Calculated properties

GGA-PBEsol predicts that the B19 MoRh(100) surface (6.6 Å slab) has a WF of 4.95 eV. TASK gives the (010) surface of Y2PtSi (space group Amm2) (9.9 Å film) a WF of 3.37 eV. v2-sregTM predicts that a (001) surface slab of Ni₃Pt₄Ta₂ (approximately 8 Å thick, indexed in the ordered unit cell, with Pd on the outermost Ni sites) has a WF of 4.74 eV. HSE12s gives the Pd₄Zn₅Zr(110) surface (space group P4/mmm) (6.5 Å slab) a WF of 4.37 eV. r²SCAN predicts that the Pd₂Se₂Y₇(010) surface (space group Imm2) (7.6 Å slab) has a WF of 3.59 eV. HSE gives the C₂FeY₂(010) surface (space group C2/m) (10.0 Å slab) a WF of 3.54 eV. EV93 gives the Hf₂MoSi₂Ta(100) surface (space group Pmn2₁) (7.0 Å slab) a WF of 3.56 eV. r²SCAN gives the Heusler Co₂GaMn(110) surface (space group Fm-3m) (4.0 Å slab) (remark: doubtful) a WF of 4.54 eV. GGA-PBEsol gives the C₄MoTi₃(010) surface (space group C2/m) (7.6 Å slab) a WF of 3.98 eV. r²SCAN predicts that the (11-20) surface of Sc4Pt2CuZn (space group R-3m) (4.6 Å film) has a WF of 3.57 eV. HSE gives the (001) surface of MgY2Se3 (space group I4/mmm) (8.6 Å film) a WF of 2.10 eV. HSE gives the Al₂AuTi₃(100) surface (space group Cmmm) (3.9 Å slab) a WF of 3.84 eV.